DFT results

formula  space group  system  functional  remark  result
reaction Rh(cod)* + O* → Rh(cyclo[CH2CH2CHCHCH2CHCHCH])* + OH* on Rh(211)  -  cod: 1,5-cyclooctadiene  r2SCAN+rVV10//rev-vdW-DF2  the same calculation in rev-vdW-DF2 missed its lab check; the slab's lower magnetic state isn't used  activation barrier from the separately adsorbed reactants 1.18 eV
CH2C adsorbed on Ru(10-11)  -  -  rev-vdW-DF2  -  shortest bond from adsorbate C to surface Ru 2.12 Å; C-C bond length within the adsorbate 1.43 Å; C-H bond length within the adsorbate 1.10 Å
*Al(CH₃CH(CH₂)CH₃)3I → *Al(CH₃CH(CH₂)CH₃)2I + *CH₃CH(CH₂)CH₃ on Al₃Sc(111) (Al/Sc termination)  -  -  optB88-vdW//rev-vdW-DF2  this method puts whole depositions too far uphill; an adsorbate has partly split  reaction energy (each species adsorbed separately) -0.48 eV
gas-phase bond fission of C₂F₃I yielding C₂F₃ + I  -  parent molecule: trifluoroiodoethylene  B2GP-PLYP-D3(BJ)//ωB97X-D3(BJ)  not checked against measurements  bond dissociation energy at 0 K 2.88 eV
bare (101) surface of anatase TiO₂  -  ordered monolayer of the phosphonic acid C8H19O3P (R-PO(OH)2 → RPO3H* + H*, R = octyl, H* on a surface anion)  BEEF-vdW on rev-vdW-DF2 geometries  this kind of calculation missed its lab check; at one density or more, protons moved, so the layer isn't quite the equation's product  packing density with the lowest energy per molecule (out of 2.58, 3.45 and 5.17) 2.58 molecules/nm²
Al(Me-amd)(C₂H₅)* → Al(C₂H₅)* + Me-amd* on Al/Rh-terminated RhAl(110)  -  Me-amd: N,N'-dimethylacetamidinate  harmonic transition-state theory on optB88-vdW//rev-vdW-DF2  the same calculation in rev-vdW-DF2 missed its lab check on barriers  log10 of the forward rate constant in s⁻¹ (200 °C) 7.9; log10 of the forward rate constant in s⁻¹ (300 °C) 8.6; log10 of the forward rate constant in s⁻¹ (400 °C) 9.2; log10 of the backward rate constant in s⁻¹ (300 °C, per site at unit coverages) 11.1
atomic N adsorbed on bare RuAl(110)  -  coverage 1.00 per nm²  vdW-DF2  -  shortest bond from adsorbate N to surface Ru 1.91 Å
CH₂-bridged OSG (SiCOH) with CH₂ at 25% of the bridging sites (modeled as Si₃₂C₁₆O₄₈H₃₂)  -  reaction Si-O + HF → Si-F + H-O of one molecule with one Si-O bond, single typical site: bond length 1.62 Å, Si under attack with 4 O neighbors, departing O with 2 Si neighbors and a bond angle of 144°  r2SCAN on r2SCAN+rVV10 geometries  not checked against measurements; the glass is a bond-switching model  energy of the molecule beside the bond before it reacts (relative to the free gas and the empty glass) -0.40 eV
TaPd₂  #71  -  r2SCAN + SOC + Boltzmann transport  the same calculation in r2SCAN missed its lab check  phonon-limited resistivity at 295 K (along a) 13.4 μΩ cm; phonon-limited resistivity at 295 K (along b) 12.1 μΩ cm; phonon-limited resistivity at 295 K (along c) 31.8 μΩ cm; phonon-limited resistivity at 295 K (averaged over directions) 15.9 μΩ cm
clean Ir(111)  -  Cl atom (in Cl3Ge; bonded to Ge) of reacted GeCl4 (split into Cl3Ge (on Ir) and Cl (on Ir)), areal coverage of 0.98 per square nanometer  PBEsol ΔSCF on r2SCAN+rVV10 geometries  not checked against measurements; other products may be lower; a charge-transfer final state, so the main line may lie higher  core-level Cl 2p3/2 binding-energy shift (relative to Cl bonded to Ge in gaseous GeCl4, after adding the adsorbate-free surface's work function) -2.23 eV
amorphous mixed oxide of indium, gallium and zinc in the atomic proportions 1:3:2  -  16 O atoms (those within 4 Å of the defect) at an O vacancy holding one H (charge -1; as H on metal; the missing O was bonded to 1 In and 2 Ga; nearest metals Ga at 1.5 Å, Ga at 1.7 Å, In at 2.7 Å, Zn at 3.1 Å and In at 3.5 Å)  DFT-r2SCAN  not checked against measurements; a learned potential made the glass; metals trap two of the electrons, and in HSE06 such forms are almost never as stable as charge +1; without the cell's charged background, about 0.2 eV higher per unit of positive charge  mean initial-state O 1s binding-energy shift (relative to the same atoms without the defect) -0.27 eV
gas-phase ion-pair formation e⁻ + AlMe(OH)2 → Al(OH)2⁺ + CH3⁻ + e⁻  -  -  B2GP-PLYP-D3(BJ)//ωB97X-D3(BJ)  not checked against measurements; a structure keeps a stray imaginary mode  thermochemical threshold energy at 0 K 10.80 eV
gas-phase bond fission of AsOBr₃ yielding AsOBr₂ + Br  -  -  PBE0-D3(BJ)//ωB97X-D3(BJ)  not checked against measurements  bond dissociation energy at 0 K 2.19 eV
silicon carbide (SiC)  #216  shear plane (111), shear direction [11̄0], remaining stresses zero  DFT-r2SCAN  -  strain normal to the plane (at 1.4% shear strain) 0.0 %; strain normal to the plane (at 3.5% shear strain) 0.0 %; strain normal to the plane (at 7% shear strain) 0.1 %; strain normal to the plane (at 10.5% shear strain) 0.1 %; strain normal to the plane (at 14% shear strain) 0.2 %; strain normal to the plane (at 17.5% shear strain) 0.2 %
silicon-I  -  hydrogen interstitial complexed with a substitutional sulfur impurity, +1 charge state, C_3v configuration  HSE06 at r2SCAN's lattice  -  bond length H-Si (at the defect, 64-site cell, one k-point) 1.522 Å; mean distance from S to 3 Si neighbours (for the defect's S, 64-site cell, one k-point) 2.323 Å
wurtzite AlN with Gd on 33.3% of the cation sites  -  (0001) film at -3% biaxial strain, one quasi-random Al32Gd16N48 cell, lowest unconstrained path found for polarization reversal in 48 formula units  DFT-PBEsol  not checked against measurements; the path passes a structure below both polar states  switching barrier 19.8 meV per formula unit
niobium disilicide (NbSi₂)  #180  -  RPBE on rescaled r2SCAN geometries  -  bulk density of states at the Fermi level 0.365 states/(eV atom)
aqueous complex formation ([Ni(H₂O)₆]^2+ + C₂H₆O₂ = [Ni(C₂H₆O₂)(H₂O)₄]^2+ + 2 H₂O)  -  ligand, in any protonation state: ethylene glycol  ωB97M-V/SMD//B3LYP-D4 with no outer waters  this method missed its lab check; the method's mean absolute error on like measurements is 8.1 log units  log10 of the binding constant at 25 °C 1.2; standard Gibbs energy of reaction at 25 °C -6.6 kJ/mol
clean W(110)  -  reaction CH3SO3* → CH3* + SO2* + O* at a full inhibitor layer of methanesulfonic acid (bound by MeSO3H → CH3SO3* + ½ H2; 6.1 per nm²), simulation cell cross-section 1.48 nm²  r2SCAN+rVV10  this method missed its lab check on layers' densities and losses; other bonds change too  activation barrier 1.59 eV; largest barrier from a minimum on the path itself 2.86 eV
aqueous cleavage of the Si-N bond of Si(SiH3)(NH2)2-NHSiH3 (a cluster model of silicon-rich nitride) by HF  -  microsolvated by 3 additional waters, etchant at 1 mol L⁻¹, second alternative to the lowest-energy path found, associative mechanism  LC-ωPBE-D3(BJ)/SMD//B3LYP-D4  this method missed its lab check; ωB97M-V's Si-N barriers are far below those from measured etch rates  Gibbs energy barrier at 25 °C (largest rise from the reactants or any minimum reached first) 73.9 kJ/mol
2H-tungsten disulfide  #194  copper-on-tungsten substitution  DFT-HSE06  a lower state may be missing; this method missed its lab check  lowest stable charge -2 e
low-density non-crystalline InGaZnO₄ (mass density 5.24 g/cm³)  -  O atom (neighbours Ga at 1.84 Å (which has 4 O), Ga at 1.96 Å (5 O), In at 2.11 Å (5 O); 2.43 Å from the defect) at an O vacancy (charge +2; the missing O was bonded to 1 In, 1 Ga and 1 Zn; nearest metals In at 2.5 Å, Zn at 2.7 Å, Ga at 2.8 Å, Zn at 3.0 Å and In at 3.1 Å), broadening of 1 eV, energy axis shifted so the ZnO peak matches experiment  r2SCAN with half a core hole  such values missed their lab check; a learned potential made the glass  onset of the O K-edge absorption (where the cross-section reaches 0.25 Mb) 532.06 eV; centroid of the O K-edge absorption (over 528 to 548 eV) 538.96 eV; peak energy of the O K-edge absorption (1st of 4 peaks) 535.2 eV; peak energy of the O K-edge absorption (2nd of 4 peaks) 538.9 eV; peak energy of the O K-edge absorption (3rd of 4 peaks) 542.0 eV; peak energy of the O K-edge absorption (4th of 4 peaks) 545.4 eV
ion-pair production in the gas phase (e + GeF₄(PH₃) → GeF₃(PH₃)⁺ + F⁻ + e)  -  -  r2SCAN-D4//ωB97X-D3(BJ)  not checked against measurements  thermochemical threshold energy at 0 K 8.92 eV
alpha-quartz silica  -  interstitial oxygen complexed with a hydrogen interstitial, charge state 0, C1 symmetry  RPBE at r2SCAN's lattice  -  distance H···O (to the nearest acceptor that the defect's H faces) 1.9 Å; bond length O-H (at the defect) 0.983 Å
monoclinic HfO2  P21/c  vacancy of Hf, net spin 1 μB at charge -3 and 0 μB at charge -4  HISS  one charge is never the lowest (negative U)  mass-weighted displacement ΔQ between the charge states (-3/-4) 3.58 amu^½ Å; largest displacement of an atom between the charge states (-3/-4) 0.24 Å
gallium arsenide (GaAs)  #216  Cu_Ga at the Ga core of the 30° Shockley partial dislocation, Burgers vector 1/6⟨112⟩, line along ⟨110⟩, glide plane (111), core structure: glide set, with its core atoms paired along the line, one defect per 16.0 Å of line  DFT-r2SCAN  -  distance from Cu to its nearest atom (at the core, charge 0) 2.28 Å; Löwdin charge of Cu (at the core, charge 0) 0.67 e; distance of its best site from the core's centre (charge 0) 0.7 Å; excess Voronoi volume of its best site in the clean core (charge 0) -1.0 %
Os  P63/mmc  free-standing 0.87 nm diameter [10-10] nanowire, 20 atoms per repeat, 300 K, current along the wire  RPBE on rescaled r2SCAN geometries  not checked against measurements; functionals differ widely on its moments  ballistic conductance 5.79 G₀; ballistic conductance per cross-sectional area 0.746 ×10¹⁵ S/m²; ratio to the bulk's ballistic conductance per area 0.667; ratio to the bulk's conductivity (at the same constant relaxation time) 0.177
the gas-phase dissociative ionization e⁻ + GaBrI → GaBr + I⁺ + 2 e⁻  -  -  B2GP-PLYP-D3(BJ)//ωB97X-D3(BJ)  not checked against measurements  thermochemical threshold energy at 0 K 11.27 eV
splitting of CH₃N(CH₃)CH₂CHN(CH₃)CH₃* into CH₃N(CH₃)CH₂CH* and N(CH₃)₂* on the CoSi₂(111) surface with silicon as the outermost layer  -  -  harmonic transition-state theory on optB88-vdW//rev-vdW-DF2  the same calculation in rev-vdW-DF2 missed its lab check on barriers  log10 of the forward rate constant in s⁻¹ (200 °C) 8.4; log10 of the forward rate constant in s⁻¹ (300 °C) 9.3; log10 of the forward rate constant in s⁻¹ (400 °C) 10.0; log10 of the backward rate constant in s⁻¹ (300 °C, per site at unit coverages) -0.2
Ga-substituted Al₃Ta(110) (Al-terminated, one Al → Ga, site depth 1.1 Å)  -  -  RPBE on rescaled rev-vdW-DF2 geometries  the same calculation in rev-vdW-DF2 missed its lab check on pure metals  substitution energy (Ga taken from gaseous GaH3 minus 3/2 H2, Al returned to solid Al) -1.09 eV; segregation energy (from the like site 4.0 Å deep, negative if this site is favored) -0.03 eV
L10 PdZn  #123  -  DFT-PBEsol  not checked against measurements  electron-phonon coupling constant λ 0.163; transport electron-phonon coupling constant λ_tr (along a) 0.163; transport electron-phonon coupling constant λ_tr (along c) 0.197; logarithmic average phonon energy ω_log 13.4 meV
an isolated pair of neutral Ni and Sr atoms  -  lowest electronic state found, relative to the separate atoms  scalar-relativistic Hartree-Fock  not checked against measurements  interaction energy (1.2 Å apart) 44.87 eV; interaction energy (1.3 Å apart) 29.67 eV; interaction energy (1.4 Å apart) 20.18 eV; interaction energy (1.5 Å apart) 14.33 eV; interaction energy (1.6 Å apart) 10.78 eV; interaction energy (1.8 Å apart) 7.242 eV